[r²SCAN+rVV10 on rescaled r²SCAN geometries] Ir (space group Fm-3m), Ar trapped at a vacancy, vacancies in equilibrium, under 1 bar of Ar, if no compound forms (remark: not checked against measurements): log₁₀ solubility of Ar (Ar/host atomic ratio) at 100 °C = -121.1, log₁₀ solubility of Ar (Ar/host atomic ratio) at 400 °C = -70.0, log₁₀ solubility of Ar (Ar/host atomic ratio) at 800 °C = -46.3
[RPBE on rescaled r²SCAN geometries] zirconium disilicide (space group #63), interstitial argon atom (Arᵢ), Ar kicks one Si atom off its site and occupies it, Ar pressure of 1 bar, assuming no compound formation (remark: not checked against measurements): log₁₀ solubility of Ar (Ar/host atomic ratio) at 100 °C = -120.5, log₁₀ solubility of Ar (Ar/host atomic ratio) at 400 °C = -69.7, log₁₀ solubility of Ar (Ar/host atomic ratio) at 800 °C = -46.2